Crystal; Symmetry; Case; Theory; Remark; Result
amorphous In-Ga-Zn-O (In:Ga:Zn = 5:1:6); -; O atom (bonded to 1 In, 1 Ga and 2 Zn at 1.88 to 2.29 Å), quenched, defect-free, sample ID 3; LAK on r2SCAN geometries; "such values missed their lab check; a learned potential made the glass"; quadrupole coupling C_Q of ¹⁷O -1.93 MHz
dehydrated amorphous SiO2 surface exposing strained silicon atoms and bearing 1.4 free OH groups per square nanometer; -; "C atom (bonded to 3 H and Si; C-Si 1.86 Å; one of 2 alike) of intact adsorbed SiMe3(OEt), adsorbate coverage of 0.69 per nm²"; r2SCAN ΔSCF on r2SCAN+rVV10 geometries; "its lab check passed, but had no case like this; one small patch, and a learned potential made the glass; the surface is metastable, as it has a lower form"; core-level C 1s binding energy (from the vacuum level of the adsorbate-free surface, calibrated to one measured line) 290.59 eV
isolated neutral Br–W diatomic system; -; lowest electronic state identified; scalar-relativistic r2SCAN; -; "energy of the next electron configuration found above the lowest (1 Å apart) 0.44 eV; energy of the next electron configuration found above the lowest (1.2 Å apart) 0.40 eV; energy of the next electron configuration found above the lowest (1.3 Å apart) 0.95 eV; energy of the next electron configuration found above the lowest (1.4 Å apart) 0.45 eV; energy of the next electron configuration found above the lowest (1.5 Å apart) 0.03 eV; energy of the next electron configuration found above the lowest (1.6 Å apart) 0.31 eV"
the reaction Ti(N(CH3)2)2Cl2* → Ti(N(CH3)2)Cl2* + N(CH3)2* on N/Ti-terminated TiN(100); -; -; harmonic transition-state theory on RPBE//rev-vdW-DF2; -; "log10 of the forward rate constant in s⁻¹ (200 °C) -2.0; log10 of the forward rate constant in s⁻¹ (300 °C) 0.8; log10 of the forward rate constant in s⁻¹ (400 °C) 2.7; log10 of the backward rate constant in s⁻¹ (300 °C, per site at unit coverages) 2.8; log10 of the reaction probability per collision from the gas (300 °C) -16.7"
layered hexagonal (held flat) Al0.83Sc0.17N with compensating vacancies on 2.08% of the cation sites and compensating vacancies on 2.08% of the N sites; -; stress-free, one quasi-random Al39Sc8N47 cell; HSE06 on r2SCAN+rVV10 geometries; not checked against measurements; energy relative to the wurtzite phase 113.7 meV per formula unit
gas-phase abstraction reaction of H atoms with GaF3 to give GaF2 and HF; -; -; transition-state theory with Eckart tunneling on CCSD(T)//ωB97X-D3(BJ); "this method's rates of abstraction were about tenfold off measurements; its basis overbinds saddles with such heavy atoms, so the barrier is probably too low"; "log10 of the rate constant in cm³ molecule⁻¹ s⁻¹ (100 °C, high-pressure limit) -15.6; log10 of the rate constant in cm³ molecule⁻¹ s⁻¹ (200 °C, high-pressure limit) -14.5; log10 of the rate constant in cm³ molecule⁻¹ s⁻¹ (300 °C, high-pressure limit) -13.7; log10 of the rate constant in cm³ molecule⁻¹ s⁻¹ (400 °C, high-pressure limit) -13.2"
gaseous Cu(OtBu)⁻; -; doublet, anion of: (tert-butoxo)copper; ωB97X-D3(BJ); -; Cu-O distance 1.895 Å
reaction MoH2(cyclo[CCHCHCHCH])(Cp)* → MoH2(Cp)* + cyclo[CCHCHCHCH]* on Si-terminated tetragonal MoSi2(112); -; -; r2SCAN+rVV10//rev-vdW-DF2; this method puts whole depositions too far uphill; reaction energy (each species adsorbed separately) -0.39 eV
zinc-blende GaP; F-43m; Zn on Ga's site next to interstitial H, charge 0, C3v symmetry, local vibrational mode: the 2nd highest of 4, a bend or wag of H across its bond to P, 2-fold degenerate; r2SCAN; less sure, as it changed much in a smaller cell; harmonic wavenumber 453 cm-1
unsupported (-111) nanosheet comprising 5 cationic layers of m-HfO2 (P21/c); -; 3 H2O adsorbed on each surface per 44 Å² cell; one-shot HSE06 on r2SCAN+rVV10 orbitals and geometries; not checked against measurements; energy relative to the bulk monoclinic (P21/c) phase and free H2O at 0 K -17.9 meV per cation
antimony-doped Si3Ge (P-4m2) containing 7.5×10²⁰ cm⁻³ of substitutional Sb_Si (2.08% of that sublattice); -; ordered alloy, periodic array of neutral dopants, site beside 2 Si and 2 Ge, at the undoped r2SCAN lattice, site symmetry mm2, no spin-orbit coupling; HSE06 on r2SCAN geometries; "not checked against measurements; another form is close in energy, and other methods may prefer it; the sampled k-points may miss some valleys"; Fermi level above the conduction band edge 0.402 eV
Si-terminated bare CoSi2(111) surface (outermost trilayer Si-Co-Si); -; "surface Si atom (bonded to 3 Co and 2 Si, and to F of the adsorbate; 0.2 Å below the adsorbate-free surface's top heavy atom) beside reacted SF4 (split into FS (on Co and Si) and 3 × F (on Si)), adsorbate coverage of 0.91 per nm²"; RPBE ΔSCF on r2SCAN+rVV10 geometries; "its lab check passed, but had no case like this; other products may be lower"; "core-level Si 2p3/2 binding energy (from the Fermi level, calibrated to one measured line) 100.09 eV; core-level Si 2p3/2 binding-energy shift (relative to the substrate's own line) 0.59 eV"
Co(0001) (clean surface); -; ordered monolayer of the amine C8H19N (R-NH2 → RNH2*, R = octyl), coverage 5.44 molecules nm⁻², 2 per surface cell; rev-vdW-DF2; this kind of calculation missed its lab check; monolayer thickness (from the uncoated surface's top atom to the molecules', not counting H) 11.8 Å
(La, Li) co-doped rutile TiO2 (2 Ti-site La and 2 interstitial Li in 8 f.u.); -; lowest arrangement found, stress-free, space group Ima2, the ideal rutile cell's axes a ≤ b; LDA; the same calculation in PBEsol on the r2SCAN+rVV10 structure missed its lab check; "optical permittivity along a 5.29; optical permittivity along b 5.29; optical permittivity along c 5.41"
a-InGaZnO4 at a low density of 4.75 g/cm³; -; O atom (bonded to 1 In and 2 Ga at 1.83 to 2.18 Å), quenched, defect-free, sample ID 8; LAK on r2SCAN geometries; "such values missed their lab check; a learned potential made the glass"; quadrupole coupling C_Q of ¹⁷O 5.27 MHz
0.5 ML O(3-fold hollow)/Mo(110)-(2×1); -; C atom (bonded to 2 H, C and S) of intact adsorbed EtSH, adsorbate coverage of 0.89 per nm²; PBEsol ΔSCF on r2SCAN+rVV10 geometries; "its lab check passed, but had no case like this; at best metastable, as a reacted form is lower"; core-level C 1s binding energy (from the Fermi level, calibrated to one measured line) 285.43 eV
I-covered Cu(110) at a coverage of 2.8 I atoms/nm², starting from the clean surface; -; reaction 1/2 I2(g) → I(surface), periodic surface cell, 0.72 nm² in area; rev-vdW-DF2//r2SCAN+rVV10; r2SCAN+rVV10 missed its lab check; "mean reaction energy (from zero up to this coverage) -1.97 eV; mean reaction energy (from 1.4 per nm² up to this coverage) -2.02 eV"
SiOCN glass (H atomic fraction 11%, model stoichiometry Si40O40N18C10H14); -; reaction Si-O + HF → Si-F + H-O of one molecule with one Si-O bond, at a representative 1.63 Å Si–O bond, attacked Si coordinated by 2 O, 1 N and 1 C, leaving O by 2 Si, Si–O–Si angle 126°; PBE0-D3(BJ) on r2SCAN+rVV10 geometries; the glass is a bond-switching model; "computed gap of the cell at Γ (before the molecule comes) 6.46 eV; computed gap of the cell at Γ (with the molecule beside it, before it reacts) 6.53 eV"
formation of [Si(C6H4O2)2(OH)]⁻ from aqueous [Si(C6H5O2)2(OH)2] with release of H2O and H⁺; -; ligand, in any protonation state: catecholate; LC-ωPBE-D3(BJ)/SMD//B3LYP-D4 with no outer waters and a literature proton hydration energy; "the same calculation in ωB97M-V/SMD missed its lab check; the method's mean absolute error on like measurements is 4.1 log units"; pKa at 25 °C -1.5
Ag monomer on W(110); -; without surface reaction; RPBE; the same calculation in r2SCAN+rVV10 missed its lab check; binding energy against the free atom (positive if bound) 2.31 eV
intermetallic MoZn7; Fm-3m; -; r2SCAN; -; lattice constant a 7.702 Å
unsupported (-111) nanosheet comprising 3 cationic layers of m-Hf0.5Zr0.5O2 (P21/c); -; Hf and Zr ordered on alternate planes, bare slab with its in-plane cell relaxed, areas taken before relaxation; r2SCAN+rVV10; not checked against measurements; "lower principal in-plane strain from the bulk's lattice (positive if tensile) -2.28 %; higher principal in-plane strain from the bulk's lattice (positive if tensile) -0.54 %; energy gained by relaxing the in-plane lattice 22.5 meV per cation"
amorphous Ga-Zn oxide (Ga:Zn = 5:1); -; "O atom (bonded to 2 Ga and 1 Zn; 2.75 Å from the defect) at an O vacancy holding two H (charge 0; as two H on metals; the missing O was bonded to 2 Ga and 2 Zn; nearest metals Zn at 1.8 Å, Ga at 2.0 Å, Ga at 2.1 Å, Zn at 2.3 Å and Ga at 3.3 Å)"; r2SCAN; "not checked against measurements; a learned potential made the glass; with the core hole its sign may differ"; "initial-state O 1s binding-energy shift (relative to its element's mean in the defect-free film) 0.62 eV; initial-state O 1s binding-energy shift (relative to the same atom without the defect) 0.23 eV"
Si(100)-(2×1), with one H on each dimer atom; -; etch step (*Si)2(*SiH)SiH + H2O(g) → (*Si)(*SiH)SiH(OH) + *SiH (H2O breaking the Si-Si back bond), 1.18 nm² cell; HSE06-D3(BJ)//r2SCAN+rVV10; not checked against measurements; "adsorption energy before reaction (negative if bound) -0.22 eV; reaction energy (from the separated reactants to the product) 0.07 eV"
Ga2O3 in the amorphous phase; -; "O atom (bonded to 3 Ga; 2.91 Å from the defect) at an O vacancy holding one H (charge -1; as H on metal; the missing O was bonded to 3 Ga; nearest metals Ga at 1.7 Å, Ga at 1.8 Å, Ga at 2.5 Å, Ga at 3.0 Å and Ga at 3.7 Å)"; r2SCAN; "not checked against measurements; a learned potential made the glass; metals trap two of the electrons, and in HSE06 such forms are almost never as stable as charge +1; without the cell's charged background, about 0.2 eV higher per unit of positive charge; with the core hole its sign may differ"; "initial-state O 1s binding-energy shift (relative to its element's mean in the defect-free film) 0.51 eV; initial-state O 1s binding-energy shift (relative to the same atom without the defect) -0.32 eV"
adsorbed SiF on the Si-terminated (111) surface of C54-phase TiSi2 at a preadsorbed Si coverage of 8.8 atoms nm⁻²; -; slab area 1.36 × 10⁻¹⁴ cm² per cell; rev-vdW-DF2; -; "shortest bond from adsorbate Si to surface Si 2.44 Å; shortest bond from adsorbate Si to surface Ti 2.89 Å; F-Si bond length within the adsorbate 1.62 Å"
Ir(111), with a quarter layer of O in fcc hollows (2×2); -; "surface Ir atom (bonded to H and 9 Ir; 1.2 Å below the adsorbate-free surface's top heavy atom) beside reacted SiH4 (split into SiH2 (on Ir and O) and 2 × H (on Ir)), coverage 0.98 per nm²"; PBEsol ΔSCF on r2SCAN+rVV10 geometries; "its lab check passed, but had no case like this; other products may be lower"; "core-level Ir 4f7/2 binding energy (from the Fermi level, calibrated to one measured line) 60.17 eV; core-level Ir 4f7/2 binding-energy shift (relative to the substrate's own line) -0.64 eV"
Σ19 (532)[-111] symmetric tilt grain boundary in CsCl-type RuAl; -; -; LAK + Landauer transport; the same calculation in r2SCAN missed its lab check on pure metals' clean boundaries; "specific resistance 0.892 fΩ m²; mean electron reflection probability 54.9 %; Landauer conductance per area 0.6152 ×10¹⁵ S/m²"
substitutional F at the O site in a-InGaZnO with In:Ga:Zn = 2:1:2; -; O site originally coordinated by two Ga at 1.78 and 1.91 Å and one In at 2.15 Å; r2SCAN; "a learned potential made the glass; not checked against measurements; one site in one model; in a larger cell the conduction band may take its electrons"; transition level below conduction band (+1/-1) -1.37 eV
adlayer of acac on Al-terminated θ-CuAl2(001); -; 1.46 nm² cell, acac: acetylacetonate; rev-vdW-DF2; the surface itself rearranges; work function (4.1 per nm²) 2.64 eV
TiN(001)/a-Al2O3/TiN(001) stack with an interstitial O; -; embedded 2.5 Å in the electrode at interface 1, 8.6×10¹³ cm⁻²; HSE06; "one site in one model; the defect moves or rebonds away from this site"; Bader charge of the O atom -1.37 e
outward diffusive transport of O at the mixed Al–Ir termination of IrAl(110); -; adsorbed oxygen at 5.9 atoms per nm² (3 per cell), only the most loosely bound atom below the surface, moving from its most favorable site between 2.15 and 4.3 Å deep to the most favorable one at most 2.15 Å deep; rev-vdW-DF2; "not checked against measurements; a whole plane shifted sideways, so it may depend on the slab's size; the saddle leads to a state with another adatom moved"; rate prefactor (300 °C) 6.5e+12 s⁻¹